Calculated properties

monoclinic Hf0.5Zr0.5O2 of space group P21/c doped with Y at a 3.12% cation-site fraction and H at a 1.56% anion-site fraction (fully relaxed, single Zr16Hf15YO63H SQS) was studied in r2SCAN+rVV10 (remark: not checked against measurements), where its shortest pseudocubic lattice parameter equals 5.121 Å, its intermediate axis length of the pseudocubic unit cell equals 5.208 Å and its longest edge of the pseudocubic cell equals 5.288 Å.